DFT results

Q: What does HSE give for a Cr_Ga center in zinc-blende gallium arsenide (charge 0, spin 3/2, about C3v symmetry, nucleus: As with 3 Ga at 2.44 to 2.47 Å and 1 Cr at 2.46 Å, 2.46 Å from the atom with the most spin, mean of 3 alike) (remark: the isotropic part lacks core polarization; in a test radical the isotropic part was over 25% off the all-electron value)?
A: The smallest-magnitude principal value of the ⁷⁵As hyperfine tensor is -33.1 MHz, the principal HFCC A(⁷⁵As), intermediate in magnitude is -36.3 MHz and the ⁷⁵As principal hyperfine coupling constant of largest magnitude is -86.4 MHz.